DFT results

CaZn2P2 [P-3m1] by PET-MAD-S 1.6 (machine-learned potential) → ΔEf -0.86 eV/atom
TiRuAl2 [F-43m] by r2SCAN → ΔEf -0.64 eV/atom